Computed values

compound & case & method & remark & quadrupole coupling C_Q of ⁶⁷Zn [MHz] & field-gradient asymmetry η \\
\hline
amorphous InGaZnO4 & Zn atom (neighbours O at 1.93, 1.98, 2.07 and 2.14 Å; nearest metal Ga at 3.06 Å; 2.06 Å from the defect) at an O vacancy (charge +2; the missing O was bonded to 1 Ga and 3 Zn; nearest metals Zn at 2.1 Å, Zn at 2.1 Å, Ga at 2.1 Å, Zn at 2.3 Å and Ga at 3.1 Å) & r2SCAN meta-GGA & such values missed their lab check; a learned potential made the glass & -14.6 & 0.85 \\